PBE0-D3(BJ)/SMD//B3LYP-D4 run on aqueous cleavage of the P-O bond of [P(O)(OH)2-OP(O)2(OH)]⁻ by water, neat H₂O, direct path not via an adduct, 3 added explicit H₂O (remark: this method missed its lab check) finished: Gibbs free energy of association of the separated reactants into the reactant complex at 25 °C = -26.7 kJ/mol, Gibbs energy of the transition state relative to the separated reactants (P-O forms and P-O breaks, 25 °C) = 97.5 kJ/mol, relative Gibbs energy of the post-reaction complex (25 °C, separated reactants as zero) = -49.5 kJ/mol
r²SCAN-D4/SMD//B3LYP-D4 run on the aqueous cleavage of the Ge-H bond of GeH(GeH3)2-H (a cluster model of germanium) by water (helped by H3PO4), 3 further explicit waters, etchant at 1 mol/L, direct path with no adduct (remark: this method missed its lab check; a structure keeps a stray imaginary mode) finished: Gibbs free energy of association of the separated reactants into the reactant complex at 25 °C = 23.9 kJ/mol
ωB97M-V/SMD//B3LYP-D4 run on the aqueous cleavage of the Si-O bond of SiH2(SiH3)-OH (a cluster model of silicon) by H3PO4, 3 further explicit waters, etchant at 1 mol/L, associative path (remark: this method missed its lab check) finished: Gibbs free energy of association of the separated reactants into the reactant complex at 25 °C = 19.1 kJ/mol, Gibbs free energy of the first transition state (Si-O bond formation and H transfer) relative to the separated reactants at 25 °C = 52.8 kJ/mol, relative Gibbs energy of the post-reaction complex (25 °C, separated reactants as zero) = 10.1 kJ/mol
ωB97M-V/SMD//B3LYP-D4 run on the aqueous oxidation of the Si-Si bond of Si(SiH3)2(OH)-SiH3 (a cluster model of silicon) by H2O2, 3 further explicit waters, etchant at 1 mol/L, multistep oxidation (remark: this method missed its lab check) finished: Gibbs free energy of association of the separated reactants into the reactant complex at 25 °C = 23.1 kJ/mol, G(adduct intermediate) − G(separated reactants) at 25 °C = 82.6 kJ/mol, ΔG‡ of TS2 measured from the separated reactants at 25 °C (Si–O formation with Si–Si and O–O scission and 3 H transfers) = 103.2 kJ/mol, relative Gibbs energy of the post-reaction complex (25 °C, separated reactants as zero) = -497.7 kJ/mol
ωB97M-V/C-PCM//B3LYP-D4 run on In–As hydrolysis (cluster: InCl2(H2O)-AsH2, model for: InAs, reagent and solvent: water), neat H₂O, hydrolytic route, 3 added explicit H₂O (remark: this method missed its lab check; includes the metal's uptake of water; the metal may hold too few waters) finished: Gibbs free energy of association of the separated reactants into the reactant complex at 25 °C = 10.6 kJ/mol, ΔG(TS1) vs. separated reactants (H transfer, 25 °C) = 99.7 kJ/mol, relative Gibbs free energy of the intermediate at 25 °C (bond not yet cleaved, nothing new on the metal centre apart from water, separated reactants = 0) = 37.0 kJ/mol, G_rel(TS2) at 25 °C (In–As bond rupture, isolated reactants = 0) = 44.6 kJ/mol, relative Gibbs energy of the post-reaction complex (25 °C, separated reactants as zero) = 45.2 kJ/mol
ωB97M-V/SMD//B3LYP-D4 run on breaking of the Si-O bond in a cluster model of SiO2, Si(OSiH3)3-OH, on reaction with H3PO4 in the aqueous phase, microsolvated by 3 extra waters, 1 mol/L etchant, associative route (remark: this method missed its lab check) finished: Gibbs free energy of association of the separated reactants into the reactant complex at 25 °C = 22.8 kJ/mol, Gibbs energy of activation Δ‡G for TS1 measured from the isolated reactants (formation of the Si-O bond, 25 °C) = 56.5 kJ/mol, Gibbs free energy of the first intermediate (adduct) relative to the separated reactants at 25 °C = 52.5 kJ/mol, relative free energy of the second transition structure (H transfer) at 25 °C, with the sum of the isolated reactants set to zero = 69.3 kJ/mol, relative free energy at 25 °C of the adduct formed as the second intermediate, with the sum of the isolated reactants set to zero = 57.9 kJ/mol, ΔG‡ for Si-O bond cleavage via TS3 measured from the separated reactants at 25 °C = 60.5 kJ/mol
ωB97M-V/SMD//B3LYP-D4 run on scission of the germanium–oxygen bond in GeF3-OSiH3 (a molecular model for the oxide of SiGe) by HF in water, microsolvated by 3 extra waters, 1 mol/L etchant, associative route (remark: this method missed its lab check) finished: Gibbs free energy of association of the separated reactants into the reactant complex at 25 °C = 35.2 kJ/mol, Gibbs free energy of the first intermediate (adduct) relative to the separated reactants at 25 °C = -13.6 kJ/mol, ΔG(separated reactants → TS2) for Ge–F bond formation with transfer of H at 25 °C = -1.2 kJ/mol, relative free energy at 25 °C of the adduct formed as the second intermediate, with the sum of the isolated reactants set to zero = -42.6 kJ/mol, ΔG(INT3, adduct) vs. separated reactants at 25 °C = -51.4 kJ/mol, G(INT4, adduct) − G(separated reactants) at 25 °C = -26.5 kJ/mol
PBE0-D3(BJ)/SMD//B3LYP-D4 run on reaction of the OH⁻ anion with Ge(OH)F2–OGe(OH)3 (model compound for GeO2) that cleaves the Ge–O linkage in water, microsolvated by 3 extra waters, 1 mol/L etchant, associative route (remark: this method missed its lab check) finished: Gibbs free energy of association of the separated reactants into the reactant complex at 25 °C = -44.1 kJ/mol, Gibbs free energy of the first intermediate (adduct) relative to the separated reactants at 25 °C = -14.4 kJ/mol, relative free energy at 25 °C of the adduct formed as the second intermediate, with the sum of the isolated reactants set to zero = -31.1 kJ/mol, ΔG(INT3, adduct) vs. separated reactants at 25 °C = -97.7 kJ/mol, TS4 Gibbs free energy w.r.t. reactants at infinite separation (Ge–O bond making, 25 °C) = -55.3 kJ/mol, G(INT4, adduct) − G(separated reactants) at 25 °C = -67.6 kJ/mol